DFT results

1. reactant complex of the gas-phase oxidative addition Cu(hfac) + H2O → CuH(hfac)(OH), singlet; hfac: hexafluoroacetylacetonate: r2SCAN-D4//ωB97X-D3(BJ) (remark: not checked against measurements) enthalpy relative to the separated reactants at 298 K -90.9 kJ mol⁻¹
2. In-Ga-Zn oxide (amorphous, 3:1:1 metal atomic ratio), O atom (bonded to 3 In; to 4 In without the defect; 3.81 Å from the defect) at interstitial H (charge +1; as a hydroxyl; nearest metals In at 2.3 Å, In at 2.6 Å, In at 2.7 Å, In at 2.9 Å and In at 3.3 Å): HSE06 on r2SCAN geometries (remark: such values missed their lab check; a learned potential made the glass; includes a lasting rearrangement of the glass) ¹⁷O quadrupole coupling C_Q (eQV_zz/h) 4.16 MHz
3. m-ZrO2, complex formed by a Ta-on-Zr substitution and H in an interstitial position (Ta_Zr–H_i), charge -1, spin 1/2, about C1 symmetry, nucleus: Ta with 1 H at 1.81 Å and 7 O at 2.07 to 2.32 Å, part of the defect and with the most spin: HSE (remark: transition-metal guests' couplings missed their lab check; much of the isotropic part may be the PAW potential's error; the PAW potential made test molecules' isotropic parts too large; the orbital term is left out, and may be large; the isotropic part lacks core polarization; in a test radical the isotropic part was over 25% off the all-electron value) smallest-magnitude principal value of the ¹⁸¹Ta hyperfine coupling tensor -401 MHz, tantalum-181 hyperfine A-tensor principal value of intermediate magnitude -455 MHz, principal ¹⁸¹Ta hyperfine coupling constant (largest in magnitude) -629 MHz
4. TiN (space group Fm-3m), periodically ordered alloy containing 1 Cr_Ti per 8 Ti lattice sites, neutral Ti7CrN8 cell of symmetry Fm-3m, in tension along [100], other stresses relaxed: r²SCAN (remark: the structure may change to another form before the highest stress; the magnetic moment jumps along the path) elastic strain energy per atom under a tensile strain of 22.5% 296.6 meV atom⁻¹, elastic strain energy per atom under a tensile strain of 25% 335.3 meV atom⁻¹